DFT results

Ag at the coincidence-lattice interface between Ir(111) and Si-terminated 3C-SiC(111), lowest-energy site, one solute atom per 0.77 nm², 4:3 surface unit cell match, twist angle 30°, SiC strain 1.9% and 1.9% by DFT (r2SCAN) (remark: an idealized interface, with no sites tried inside the SiC) -> shortest Ag-Ir distance from the solute 2.70 angstrom, shortest Ag-C distance from the solute 2.71 angstrom, shortest Ag-Si distance from the solute 2.87 angstrom, net atomic charge of the Ag solute (Bader) 0.19 e, Hirshfeld magnetic moment on the Ag solute atom 0.00 Bohr magnetons, Voronoi cell volume of the Ag solute 15.3 Å³
Ag at the coincidence interface of Ir(111) with Ti-terminated TiN(111), most stable site, one solute atom per 1.02 nm², matched at 16:13 surface cells, rotated by 13.9°, TiN strained by 0.8% and 0.8% by DFT (r2SCAN) (remark: an idealized interface, with no sites tried inside the TiN) -> shortest Ag-Ir distance from the solute 2.75 angstrom, net atomic charge of the Ag solute (Bader) 0.19 e, Hirshfeld magnetic moment on the Ag solute atom 0.00 Bohr magnetons, Voronoi cell volume of the Ag solute 15.4 Å³